[transition-state theory on rev-vdW-DF2//r2SCAN+rVV10 (no better than guessing on published processes)] pristine TiN(100) compared to amorphous Si3N4 bearing NH2 (4.3 nm⁻²) and NH (4.3 nm⁻²), initial uptake of bis(cyclopentadienyl)ruthenium after the inhibitor acetic acid (100 Pa; a layer with a one-molecule gap in each cell wherever it stays), precursor gas at 10 Pa (remark: this method missed its lab check on sticking probabilities; first steps on ideal surfaces, not a film's selectivity; one patch of a glass that a learned potential made; the slab has a lower form; this approach missed its lab check on selectivity; uptake on TiN(100) is rough): log10 of the uptake rate on TiN(100) over that on Si3N4 at 150 °C = 24.2, log10 of the uptake rate on TiN(100) over that on Si3N4 at 250 °C = 20.0, log10 of the uptake rate on TiN(100) over that on Si3N4 at 350 °C = 17.1